Simulation summary

1. monoclinic Cu13NiO8(11-2) surface in Cm: r²SCAN surface formation energy 0.46 J/m^2